Calculated properties

Al-doped Si (Fd-3m, 2.3×10²⁰ cm⁻³, 0.463 at.% substitutional Al), periodic array of neutral dopants, at the undoped r2SCAN lattice, no spin-orbit coupling
functional: TASK on r²SCAN geometries
remark: not checked against measurements
calculated bandgap of the undoped material: 1.024 eV

cleavage of the FeF2–CO bond in gas-phase FeF2(CO)
functional: PBE0-D3(BJ)//ωB97X-D3(BJ)
remark: not checked against measurements
bond dissociation energy at 0 K: 0.47 eV

SiCl adlayer on the Si-terminated CoSi2 (111) facet, 1.12 nm² cell
functional: rev-vdW-DF2
remark: the surface itself rearranges
eΦ at an adsorbate coverage of 11.7 per nm²: 5.39 eV

amorphous InGaZnO4 (cooled at 270 K/ps), In atom (neighbours O at 2.04, 2.11, 2.15, 2.16 and 2.21 Å; nearest metal In at 3.13 Å; 2.56 Å from the defect) at an O vacancy (charge +1; the missing O was bonded to 2 In and 1 Ga; nearest metals Ga at 2.0 Å, In at 2.3 Å, In at 2.6 Å, Zn at 2.8 Å and In at 3.1 Å)
functional: LAK on r²SCAN geometries
remark: not checked against measurements; a learned potential made the glass; the isotropic part lacks core polarization; this form is never the stable one in HSE06
isotropic ¹¹⁵In HFCC: 93.0 MHz
¹¹⁵In hyperfine interaction along the principal axis of weakest coupling: 88.0 MHz
principal value of A(¹¹⁵In) with the second-largest magnitude: 89.0 MHz
principal value of A(¹¹⁵In) with the largest magnitude: 103 MHz

amorphous indium gallium oxide with an atomic In:Ga ratio of 3:1, Ga atom (bonded to 5 O; 3.44 Å from the defect) at an O vacancy (charge +2; the missing O was bonded to 1 In and 2 Ga; nearest metals Ga at 2.1 Å, In at 2.3 Å, Ga at 2.8 Å, In at 3.4 Å and Ga at 3.4 Å)
functional: LAK on r²SCAN geometries
remark: such values missed their lab check; a learned potential made the glass; includes a lasting rearrangement of the glass
gallium-71 quadrupolar coupling C_Q: 14.8 MHz

free pair of neutral gallium and barium atoms, lowest electronic state found
functional: scalar-relativistic r²SCAN
energy of the HOMO with the atoms 0.3 Å apart: -2.36 eV
energy of the HOMO with the atoms 0.35 Å apart: -2.48 eV
energy of the HOMO with the atoms 0.4 Å apart: -1.85 eV
energy of the HOMO with the atoms 0.45 Å apart: -4.03 eV
energy of the HOMO with the atoms 0.5 Å apart: -3.09 eV
energy of the HOMO with the atoms 0.6 Å apart: -3.33 eV

3.12 cat.% Gd + 3.12 cat.% Sc co-doped tetragonal ZrO2 (P42/nmc) with compensating O vacancies on 1.56% of O sites, stress-free, one quasi-random Zr30GdScO63 cell
functional: r²SCAN+rVV10
volumetric mass density: 6.091 g cm⁻³
effective frequency of the polar lattice vibrations: 216 cm^-1

cubic diamond (carbon), substitutional In dopant (In_C), charge +1, 2 unpaired electrons, no free-carrier scattering, 1e20 defects/cm³
functional: r²SCAN + T-matrix and Boltzmann transport
remark: this method missed its lab check on dopants that give free carriers; leaves out scattering by the defect's spin or reorientation; rough, as its spin state depends on the k-points
κ_lat at 300 K with the defects modeled as pure mass disorder: 530 W/mK
κ_lat at 300 K with the defect modeled as a pure force-constant perturbation: 489 W/mK

dissociative electron attachment to gas-phase Ti(SiCl3)Cl3 yielding Ti(SiCl3)Cl2⁻ + Cl
functional: B2GP-PLYP-D3(BJ)//ωB97X-D3(BJ)
remark: not checked against measurements
thermodynamic threshold energy at 0 K: 1.69 eV

α-cristobalite SiO2(101) with 4.9 single silanols per nm², etch step (*O)SiF3 + H2(g) → *OH + SiHF3(g) (H2 breaking the last Si-O back bond; once the site has reacted with 2 HF), 1.63 nm² cell
functional: HSE06-D3(BJ)//r²SCAN+rVV10
calculated band gap of the thin slab before the reaction step, including surface states: 7.73 eV
slab valence band maximum (VBM) including surface states, relative to vacuum, before reaction: -9.20 eV
LUMO level of the slab before the etch step (E_vac = 0): -1.47 eV
calculated transition-state bandgap of the thin slab with surface states: 7.71 eV
calculated gap between the highest occupied and lowest unoccupied levels of the thin slab, surface states included, after the step and loss of any gaseous product: 7.81 eV
highest occupied eigenvalue of the reacted slab, referenced to the vacuum level, with no gas-phase products present: -9.28 eV

gas-phase abstraction from SiH(CH3)3 by atomic hydrogen to form Si(CH3)3 and H2
functional: r²SCAN-D4//ωB97X-D3(BJ)
remark: the same calculation in ωB97M-V missed its lab check on activation energies; a lower saddle may exist
activation enthalpy at 298 K relative to the separated reactants on the doublet surface: -15.8 kJ/mol

SiO2/Si(001) interface (model 2), Si dangling bond (backed by three Si, a model of the Pb1 centre) near the interface, 1.1 Å into the Si from interface 2, total charge 0, reaction: Si-H → H in one of that atom's back bonds
functional: r2SCAN meta-GGA
remark: one path at one site in one model; the bonds that change differ from those named; an end point may not be fully relaxed; the path dips below its end; the same calculation in HSE06 missed its lab check
reaction energy, ΔE: 1.44 eV

bixbyite diindium trioxide [Ia-3], K substituting for In (K_In), S6-symmetric In site, charge -2, no free-carrier scattering, 1e20 defects/cm³
functional: PBEsol (partly with r²SCAN force constants) + T-matrix and Boltzmann transport
remark: the same calculation in r2SCAN missed its lab check on dopants that give free carriers; rough, as an atom is too loosely held to be harmonic
κ_lat at 300 K with the defects modeled as pure mass disorder: 12.3 W/mK

Ge-Si oxidation reaction of Ge(SiH3)2(OH)-SiH3 (a molecular model of SiGe) with aqueous peroxyacetic acid, 3 further explicit waters, etchant at 1 mol/L, multistep oxidation
functional: LC-ωPBE-D3(BJ)/SMD//B3LYP-D4
remark: this method missed its lab check; the change with temperature is unreliable; the vibrations don't confirm a saddle; ωB97M-V's barriers for Ge and SiGe are far above those from measured etch rates
per-bond log10 TST rate (rate in s⁻¹) for 1 M etchant at T = 80 °C: -1.8

gaseous ZrF2(OH), name: difluoro(hydroxo)zirconium
functional: ωB97X-D3(BJ)
ZPE correction: 0.436 eV
lowest harmonic vibrational wavenumber: 59 cm^-1
ω_max (harmonic): 4006 cm^-1

beta-trisilicon tetranitride, C–C complex (C_Si–C_Si), charge +1, spin 1/2, about Cs symmetry, nucleus: Si with 4 N at 1.73 to 1.79 Å, 1.79 Å from the atom with the most spin
functional: HSE06 hybrid DFT
remark: the isotropic part lacks core polarization
²⁹Si principal hyperfine coupling constant (smallest in magnitude): 33.1 MHz
middle principal silicon-29 HFC value by magnitude: 34.7 MHz
²⁹Si HF tensor principal value A_ii (largest in magnitude): 35.3 MHz

amorphous gallium zinc oxide with an atomic Ga:Zn ratio of 1:1, Ga atom (bonded to 5 O; to 4 O without the defect; 3.71 Å from the defect) at an O vacancy (charge +2; the missing O was bonded to 1 Ga and 3 Zn; nearest metals Ga at 2.1 Å, Zn at 2.2 Å, Zn at 2.2 Å, Zn at 2.2 Å and Ga at 3.0 Å)
functional: HSE06 on r²SCAN geometries
remark: such values missed their lab check; a learned potential made the glass; includes a lasting rearrangement of the glass
gallium-71 quadrupolar coupling C_Q: -27.5 MHz

clean molybdenum (110) surface, reaction MoO2Cl2 → MoO2Cl* + Cl* at a full inhibitor layer of ethanethiol (bound by EtSH → C2H5S* + ½ H2; 5.9 per nm²), 1.54 nm² cell, gas at 10 Pa
functional: transition-state theory on optB88-vdW//r²SCAN+rVV10
remark: not checked against measurements; from a constrained structure, not a true saddle; the adsorbed precursor is ionized, so this holds only at about one per cell; the product can fall back, so it assumes a further step that takes 1 s; the top may be a constrained point on the way into the layer; with estimated vibrations
common logarithm of the net per-site reaction rate in s⁻¹ at 250 °C, competition from other reactions ignored: -1.4
common logarithm of the net per-site reaction rate in s⁻¹ at 400 °C, competition from other reactions ignored: -1.2
common logarithm of the net per-site reaction rate in s⁻¹ at 550 °C, competition from other reactions ignored: -2.6

gas-phase reaction SbH2(OH) → SbH2 + OH
functional: a collision-limit estimate on CCSD(T)//PBE0-D3(BJ)
remark: not checked against measurements
log10 k_∞ (s⁻¹), upper bound, 200 °C: -17.3
log10 k_∞ (s⁻¹), upper bound, 300 °C: -11.3
log10 k_∞ (s⁻¹), upper bound, 400 °C: -7.0

LaF3(0001), reaction La* + NH3(g) → La(NH3)* at a top La atom (originally bonded to 9 F), 1.33 nm² cell
functional: ωB97M-V//r²SCAN+rVV10
remark: not checked against measurements
reaction energy for uptake of the ligand: -0.93 eV

gas-phase reaction HfF2Cl2 → HfF2Cl + Cl
functional: PBE0-D3(BJ)
r(Hf-Cl), leaving ligand, reactant geometry: 2.317 Å
summed Wiberg-Mayer bond order to the departing ligand: 1.04
relaxed force constant of the bond that breaks: 257 N/m
net charge on the dissociating ligand in the undissociated reactant from Bader analysis: -0.63 e
D_e to unrelaxed fragments: 531 kJ/mol

CO2 on unpassivated, bare Rh(111), coverage 1.01 per nm², intact
functional: r²SCAN+rVV10
remark: this method missed its lab check
E_slab+ads − E_slab − E_ads,free: -0.33 eV

Ru(0001) with one Ru atom 2.1 Å below the surface replaced by Mg
functional: rev-vdW-DF2
Δz of Mg from the topmost clean-surface atoms (positive outward): -2.07 Å
Mg off-centering distance: 0.01 Å
Mg–Ru nearest-neighbour distance: 2.64 Å
Bader charge of the magnesium atom: 1.50 e
Δr_max (host atoms): 0.05 Å

H(O) substitutional point defect at the 180° domain wall with (010) wall plane in FE orthorhombic Pca2_1 HfO2, with the tetragonal pattern reversed and the polar layers in register, which is locally Pbca, charge +1, defect at (0.25, 0.75, 0.25) of the non-polar parent's cell, 3-fold O site, one defect per 53 Å² of wall, wall moving with oxygen crossing the cation plane
functional: r²SCAN+rVV10
remark: not checked against measurements; uncorrected for its images' field, which can attract the wall
energy barrier for the DW to step through the point defect, easy direction of motion: 0.782 eV
E_b (wall step through the defect, harder direction): 0.868 eV
overall DW propagation barrier across the defect site (easier direction): 0.976 eV
largest overall uphill energy for the domain wall to get past the defect, harder of the two directions: 0.977 eV

free pair of neutral carbon and arsenic atoms, lowest electronic state found, head-on collision, by centre-of-mass energy
functional: scalar-relativistic CCSD(T)
remark: not checked against measurements
r_min(E = 1 eV): 1.314 Å
r_min(E = 3 eV): 1.269 Å
r_min(E = 10 eV): 1.165 Å
r_min(E = 30 eV): 1.006 Å
r_min(E = 100 eV): 0.770 Å
r_min(E = 300 eV): 0.556 Å

gaseous MoHBr3
functional: r²SCAN-D4//PBE0-D3(BJ)
energy of the broken-symmetry singlet relative to the triplet: 37.6 kJ/mol

gaseous Pt(CO)3(NMe3)
functional: PBE0-D3(BJ)
Pt-C bond distance, center to ligand: 1.912 Å
Pt-N bond distance, center to ligand: 2.542 Å
partial charge on the central Pt from IAO population analysis: 0.66 e
QTAIM charge on the central Pt: 0.33 e

a-Al2O3/a-InGa3Zn2O8 stack, O atom (bonded to 1 Ga at 1.87 Å, 1 Hf at 1.97 Å and 1 Zn at 2.01 Å; bonded to the added Hf; 1.4 Å into the amorphous InGa3Zn2O8 from the interface) at Hf on Ga's site with added H (charge +2; 2.5 Å into the amorphous InGa3Zn2O8 from the interface) in a stack
functional: HSE06 ΔSCF
remark: atoms' shifts narrowly missed their lab check; one small model of the interface; includes a wider rearrangement of the stack
E_B − ⟨E_B⟩ for O 1s (average taken inside the amorphous InGa3Zn2O8 without the defect): -0.15 eV

TiBr2 adsorbate on the Si termination of TiSi(210) (axis convention b < c < a)
functional: optB88-vdW//rev-vdW-DF2
remark: the same calculation in rev-vdW-DF2 missed its lab check
formation energy (reference species: Ti(s), HBr(g), H2(g)): -4.22 eV

the gas-phase reaction Ge(NMe2)2(OiPr)2 → Ge(NMe2)2(OiPr) + OiPr
functional: a collision-limit estimate on PBE0-D3(BJ)
remark: not checked against measurements
log10 k_∞ (s⁻¹), upper bound, 200 °C: -19.4
log10 k_∞ (s⁻¹), upper bound, 300 °C: -12.3
log10 k_∞ (s⁻¹), upper bound, 400 °C: -7.3

LuGa3 [Pm-3m], r2SCAN structure
functional: r²SCAN + spin-orbit coupling + Boltzmann transport with a constant relaxation time
remark: the same calculation in r2SCAN missed its lab check on Hall coefficients for a constant mean free path
normal Hall coefficient at 295 K (low field, negative for n-type conduction): -2.51 ×10⁻¹⁰ m³/C

amorphous gallium zinc oxide with an atomic Ga:Zn ratio of 5:1, Zn atom (bonded to 4 O; to 5 O without the defect; 3.94 Å from the defect) at an O vacancy (charge 0; the missing O was bonded to 3 Ga; nearest metals Ga at 1.5 Å, Ga at 1.6 Å, Ga at 2.2 Å, Ga at 3.4 Å and Ga at 3.7 Å)
functional: LAK on r²SCAN geometries
remark: such values missed their lab check; a learned potential made the glass
⁶⁷Zn quadrupolar coupling constant C_Q: 15.8 MHz